Calculated properties

formula & system & theory & remark & ionization potential [eV] \\
\hline
GaSe & Te substituting for Se (site 1 of 3) in a sheet, 1 in 18 & mTASK & doubtful & 5.70 \\